DFT results

N dangling bond (backed by two Si) with added F near the interface of Si3N4 on the polar faces of Al0.25Ga0.75N, 4.6 Å into amorphous Si3N4 from interface 2 (N face, (000-1), of Al0.25Ga0.75N)
functional: r2SCAN meta-GGA
remark: one site in one model; the site was built around H, so may be tight; a lower structure may be missing; the passivant doesn't stay bonded at the defect; the defect moves or rebonds away from this site; not checked against measurements
energy required to remove the F atom to a free neutral atom at fixed defect charge -1: 2.32 eV
E_b vs. free F atom (E_F = E_v + E_g/2 in Al0.25Ga0.75N, > 0 if bound): 2.32 eV
binding energy with respect to free atomic fluorine for a Fermi level at the Al0.25Ga0.75N conduction-band edge (positive means favourable): 2.82 eV

an O vacancy with added F near the interface of SiO2 on the polar faces of 4H-SiC, 2.6 Å into the amorphous SiO2 from interface 1, the Si face, (0001), of 4H-SiC against SiO2
functional: HSE06 hybrid DFT
remark: one site in one model; not checked against measurements
binding energy of F relative to the gas-phase atom (Fermi energy at the valence-band maximum of 4H-SiC, positive if favourable): 5.22 eV
F binding energy E_b (free-atom reference, positive if bound, E_F at 4H-SiC midgap): 4.92 eV